As measured, Mg2SiO4 (forsterite, Pnma) has a band gap of 8.4 eV (single crystal).
Task: estimate the DFT-PBE result for Mg2SiO4 [I4/mmm].
Answer: theoretical direct band gap 4.282 eV

Task: estimate the DFT-PBEsol result for Hf3TiB4 [Cmmm].
Answer: mean atomic volume 13.2 Å^3/atom